Computed values

Cr1 N4 Nb1 W2 in P3m1, no. 156, S_N (site 6 of 8), with 12.5% sulfur by r²SCAN -> density of states within about 0.4 eV of the Fermi level 0.510 states/eV per atom
Mo1 Ru1 V2 in Fm-3m, no. 225, neutral Va_Ru, cell size N_atoms = 32 by GGA-PBEsol -> density of states within about 0.4 eV of the Fermi level 0.649 states/eV per atom
As1 Ge1 P1 Zn1 in R3m, no. 160 by GGA-PBE -> lattice constant a 3.992 Å, lattice constant c 19.35 Å, density 4.550 g/cm³, mean distance to the nearest neighbour 2.408 Å, shortest distance between two atoms 2.400 Å
Cd1 Cu2 S4 Sn1 in Fmm2, no. 42 by r2SCAN+rVV10 -> volume 20.9 Å³ per atom